Simulation summary

When MoO(CH₂CHCH₂)* → MoO* + CH₂CHCH₂* on Mo(111) is calculated with harmonic transition-state theory on r²SCAN+rVV10//rev-vdW-DF2 (remark: the same calculation in rev-vdW-DF2 missed its lab check on barriers; DFT didn't follow the whole path), the log10 of the rate constant of the forward reaction in s⁻¹ at 200 °C is 6.5, the log10 of the rate constant of the forward reaction in s⁻¹ at 300 °C is 7.8, the log10 of the rate constant of the forward reaction in s⁻¹ at 400 °C is 8.7 and the lg(k_rev/s⁻¹) at 300 °C, site-normalised, unit coverages is 9.7. We ran harmonic transition-state theory on RPBE//rev-vdW-DF2 on the reaction O2* → 2 O* on Ir(111) precovered with 7.8 Cl per nm² (1.03 nm² cell) (remark: the layer rearranges into a higher form than its reference, and a lower one may exist; the search may have missed a lower arrangement of the layer) and found that its log10 of the rate constant of the forward reaction in s⁻¹ at 200 °C is 11.2, its log10 of the rate constant of the forward reaction in s⁻¹ at 300 °C is 11.5, its log10 of the rate constant of the forward reaction in s⁻¹ at 400 °C is 11.8 and its lg(k_rev/s⁻¹) at 300 °C, site-normalised, unit coverages is 4.1. When the reaction HfCp2Cl2* → Hf(cyclo[CCHCHCHCH])CpCl2* + H* on Hf/N-terminated HfN(100) is calculated with harmonic transition-state theory on rev-vdW-DF2 (remark: this method missed its lab check on barriers; the barrier may be too low, as DFT didn't follow the whole path), the log10 of the rate constant of the forward reaction in s⁻¹ at 200 °C is 9.7, the log10 of the rate constant of the forward reaction in s⁻¹ at 300 °C is 10.1, the log10 of the rate constant of the forward reaction in s⁻¹ at 400 °C is 10.4, the lg(k_rev/s⁻¹) at 300 °C, site-normalised, unit coverages is -5.4 and the log10 of the reactive sticking coefficient at 300 °C is 0.0. When the reaction Si₂H₆* → SiH₃SiH₂* + H* on Si-terminated IrSi(011) (axes b < a < c) precovered with 7.6 Si per nm² (1.57 nm² cell) is calculated with harmonic transition-state theory on r²SCAN+rVV10//rev-vdW-DF2 (remark: the same calculation in rev-vdW-DF2 missed its lab check on clean surfaces' barriers), the log10 of the rate constant of the forward reaction in s⁻¹ at 200 °C is 10.7, the log10 of the rate constant of the forward reaction in s⁻¹ at 300 °C is 10.9, the log10 of the rate constant of the forward reaction in s⁻¹ at 400 °C is 11.0, the lg(k_rev/s⁻¹) at 300 °C, site-normalised, unit coverages is 0.5 and the log10 of the reactive sticking coefficient at 300 °C is -0.8. We ran harmonic transition-state theory on optB88-vdW//rev-vdW-DF2 on the SiHCl₃* → SiCl₃* + H* step on Si-terminated NbSi₂(10-12) at a CH₃O precoverage of 3.9 nm⁻² (1.53 nm² cell) (remark: the same calculation in rev-vdW-DF2 missed its lab check on clean surfaces' barriers; it may split as it lands; the saddle is mainly another motion than the bond's breaking; may be too fast, as any rise to the separated fragments isn't counted) and found that its log10 of the rate constant of the forward reaction in s⁻¹ at 200 °C is 9.1, its log10 of the rate constant of the forward reaction in s⁻¹ at 300 °C is 9.6 and its log10 of the rate constant of the forward reaction in s⁻¹ at 400 °C is 9.9. We ran harmonic transition-state theory on rev-vdW-DF2 on the reaction Rh(EtCp)(CO)2* → Rh(cyclo[C(CHCH3)CHCHCHCH])(CO)2* + H* on Rh(111) precovered with 5.7 NH per nm² (1.57 nm² cell) (remark: this method missed its lab check on clean surfaces' barriers; may be too fast, as any rise to the separated fragments isn't counted) and found that its log10 of the rate constant of the forward reaction in s⁻¹ at 200 °C is 6.2, its log10 of the rate constant of the forward reaction in s⁻¹ at 300 °C is 7.3, its log10 of the rate constant of the forward reaction in s⁻¹ at 400 °C is 8.2 and its decadic logarithm of the reactive sticking coefficient at 300 °C in the absence of blocking by the layer is 0.0. We ran harmonic transition-state theory on optB88-vdW//rev-vdW-DF2 on the reaction SiH3CH3* → CH3* + SiH3* on Ni-terminated δ-Ni2Si(100) (axes b < a < c) precovered with 13.4 Si per nm² (1.05 nm² cell) (remark: the same calculation in rev-vdW-DF2 missed its lab check on clean surfaces' barriers; the surface itself rearranges) and found that its log10 of the rate constant of the forward reaction in s⁻¹ at 200 °C is -6.0, its log10 of the rate constant of the forward reaction in s⁻¹ at 300 °C is -3.0, its log10 of the rate constant of the forward reaction in s⁻¹ at 400 °C is -0.8, its lg(k_rev/s⁻¹) at 300 °C, site-normalised, unit coverages is -12.4 and its log10 of the reactive sticking coefficient at 300 °C is -14.0. We ran harmonic transition-state theory on rev-vdW-DF2 on the reaction Ti(CH3CH(CH3)O)4* → Ti(CH3CH(CH3)O)3* + CH3CH(CH3)O* on Si-terminated C54-TiSi2(111) precovered with 3.3 N(CH3)2 per nm² (1.82 nm² cell) (remark: this method missed its lab check on clean surfaces' barriers; only an estimate, as no saddle converged; may be too fast, as any rise to the separated fragments isn't counted) and found that its log10 of the rate constant of the forward reaction in s⁻¹ at 200 °C is -11.1, its log10 of the rate constant of the forward reaction in s⁻¹ at 300 °C is -7.3, its log10 of the rate constant of the forward reaction in s⁻¹ at 400 °C is -4.7 and its decadic logarithm of the reactive sticking coefficient at 300 °C in the absence of blocking by the layer is -18.9.